Crystal  Case  Method  Remark  Result
vacuum-separated ZrO2 (010) slab containing 6 cation planes and constructed from the antipolar orthorhombic structure (space group Pbca)  indices defined for lattice constants 10.1, 5.3, 5.1 Å, nothing adsorbed  r²SCAN+rVV10  this method missed its lab check  change from the bulk in the spacing between cation layers 1 and 2 (counted from the surface, mean of both faces) -4.2 %; change from the bulk in the spacing between cation layers 2 and 3 (counted from the surface, mean of both faces) 0.5 %; change from the bulk in the spacing between cation layers 3 and 4 (counted from the surface, mean of both faces) 0.3 %
freestanding (101)-oriented HfO2 thin film 8 cation layers thick, cut from the ferroelectric orthorhombic Pca2_1 phase  P ∥ c, 1 HF(ads) per face, 36 Å² cell  r²SCAN+rVV10  not checked against measurements  change from the bulk in the spacing between cation layers 1 and 2 (counted from the polarization's positive face) -17.0 %; change from the bulk in the spacing between cation layers 2 and 3 (counted from the polarization's positive face) 6.4 %; change from the bulk in the spacing between cation layers 3 and 4 (counted from the polarization's positive face) -0.7 %; change from the bulk in the spacing between cation layers 4 and 5 (counted from the polarization's positive face) 2.5 %; change from the bulk in the spacing between cation layers 5 and 6 (counted from the polarization's positive face) 1.6 %; change from the bulk in the spacing between cation layers 6 and 7 (counted from the polarization's positive face) 5.2 %
a free-standing (101) film of 8 cation layers cut from polar orthorhombic (Pca21) Hf0.5Zr0.5O2  polar axis c, Hf and Zr in alternate planes, with 1 H2O taken up on each face per 37 Å² cell  r²SCAN+rVV10  not checked against measurements; it may have no barrier to the lower form; only metastable  change from the bulk in the spacing between cation layers 1 and 2 (counted from the polarization's positive face) -17.2 %; change from the bulk in the spacing between cation layers 2 and 3 (counted from the polarization's positive face) 7.1 %; change from the bulk in the spacing between cation layers 3 and 4 (counted from the polarization's positive face) -1.6 %; change from the bulk in the spacing between cation layers 4 and 5 (counted from the polarization's positive face) 2.1 %; change from the bulk in the spacing between cation layers 5 and 6 (counted from the polarization's positive face) 1.1 %; change from the bulk in the spacing between cation layers 6 and 7 (counted from the polarization's positive face) 4.7 %